Calculated properties

1. ZrGa2(114) surface [I41/amd]: r2SCAN+rVV10 surface energy γ 1.68 J/m²
2. LiAg3(111) surface [Pm-3m]: DFT-r2SCAN surface energy γ 0.83 J/m²